First-principles data

Cd₄SSeTe₂ (space group No. 6), -3% (001) biaxial strain by PET-OMat-S (machine-learned potential) -> volume per atom 31 Å3/atom
Al₂In₂HgCdO₈ (space group No. 6), (001)-plane biaxial strain: -2.4%, cell clamped out of plane by AM05 -> strain energy 15.28 meV atom⁻¹, avg. in-plane stress (+ = tension) -8.568 GPa
Si₃C₂Ge (space group No. 156) by PBE -> enthalpy of formation 0.2 eV per atom
MoWO₅ (space group No. 38) by PBEsol (remark: doubtful) -> c 12.99 Å
CrO₂ (chromium(IV) oxide) (space group No. 60) by PBEsol -> calculated bandgap 0.0 eV
VTaN₂ (space group No. 156), -2% (0001) biaxial strain by PBE -> volume per atom 12 Å3/atom
Co₃RuSi₈ (space group No. 65), (001)-plane biaxial strain: -2.25%, cell clamped out of plane by PBEsol -> avg. NN distance rNN 2.270 Å, d_min(Ru–first shell) 2.372 Å, longest Ru bond length in the first coordination shell 2.385 Å
Ta3Mo2CrN6 (space group P3m1) by PBEsol -> electronic DOS in a window of about ±0.4 eV centered on the Fermi energy 0.433 states/eV per atom
NiCo₂Fe₃ (space group No. 123) by MACE-MPA-0 (machine-learned potential) -> volume per atom 12 Å3/atom
CdZnSeTe (space group P3m1), +2.4% uniaxial strain along [11-20], other dimensions held by Stillinger-Weber (force field) (remark: without LO-TO splitting) -> highest-frequency Γ mode without LO–TO splitting 295 cm⁻¹
Cd2SSe (space group P3m1) by PBE+D3(BJ) -> volume per atom 27 Å3/atom
InSc₂YN₄ (space group No. 1) by PBE0 -> calculated lowest direct band-gap energy E_dir 2.530 eV
L10 FePd (space group P4/mmm) by PBEsol -> mass per unit volume 10.23 g/cm^3, avg. NN distance rNN 2.644 Å, unit-cell edge length a 2.664 Å, c 3.711 Å, mean Pd-site bond distance (CN = 12) 2.651 Å [experiment: a = 2.73, c = 3.73 Å (L1_0, small primitive tetragonal cell)]
Al₅Ta (space group No. 167), ε_[0001] = +2.25%, uniaxial by PBEsol (remark: doubtful) -> strain energy 5.955 meV atom⁻¹
LaYAl2O6 (space group R32), -1.6% uniaxial strain along [0001] by PBE -> mean strain normal to the load axis 0.288 %
CO₂ (carbon dioxide) (space group No. 180) by PBE -> calculated bandgap 6.0 eV